DFT results

Calculations on cleavage along a (111) plane decorated with B interstitials in cubic iridium [Fm-3m, no. 225] (Γ_B = 3.91 nm⁻² (1 per 4 primitive 2D cells), cell charge q = 0, cleaved between atomic planes spaced by 2.22 Å) with r2SCAN (remark: not checked against measurements) yield a change in work of separation per B solute atom vs. the undoped crystal, without surface relaxation of -0.96 eV, a critical cleavage stress σ_c for rigid separation of 35.8 GPa and a relative change in cohesive strength (peak traction) vs. the pure crystal of -15.7 %.